DFT results

[r2SCAN+rVV10] CaPtGe (space group #44), (1 0 0) surface plane, slab thickness = 8.6 Å: calculated energy gap = 0.0 eV
[HSE06] Pd6InSb (space group #187): calculated energy gap = 0.0 eV
[HSEsol] Mo4ReS9Te (space group #8): calculated energy gap = 0.0 eV
[HISS] TiCu3 (space group #194), (10-10) surface plane, slab thickness = 9.2 Å: calculated energy gap = 0.0 eV
[PBEsol] NaCaP (space group #216), (1 1 0) surface plane, slab thickness = 9.5 Å: calculated energy gap = 1.3 eV
[LDA] ordered BeSn0.5Si0.5P2 (space group #82), (1 0 0) surface plane, slab thickness = 10.5 Å (remark: doubtful: the gap is so narrow that the bands may be crossed or inverted): calculated energy gap = 0.0 eV
[MS0] RhAl3 (space group #194), (11-20) surface plane, slab thickness = 10.6 Å: calculated energy gap = 0.0 eV
[HSE06] Sc8InS4 (space group I4/m): calculated energy gap = 0.0 eV
[rev-vdW-DF2] LaRuSi2 (space group P21/m), (010) surface, 4.1 Å film: calculated energy gap = 0.0 eV
[r²SCAN] Hf2Zr3C2N3 (space group #139), (0 0 1) surface plane, slab thickness = 11.4 Å: calculated energy gap = 0.0 eV
[r²SCAN] Hf2CSb (space group P63/mmc): calculated energy gap = 0.0 eV
[HSE06] TaAu5 (space group #38), (0 1 0) surface plane, slab thickness = 7.0 Å: calculated energy gap = 0.0 eV
[r2SCAN+rVV10] Hf3Co2Cu2Au (space group #40): calculated energy gap = 0.0 eV
[r2SCAN+rVV10] TiMoSe4 (space group #12), isolated sheet, 1-layer slab: calculated energy gap = 0.0 eV
[HSE06] ordered Mg0.4Cd0.6Se0.1S0.3Te0.6 (space group #5): calculated energy gap = 2.0 eV
[r²SCAN] Fe5WSi4 (space group P4/mmm), (110) surface, 3.8 Å film: calculated energy gap = 0.0 eV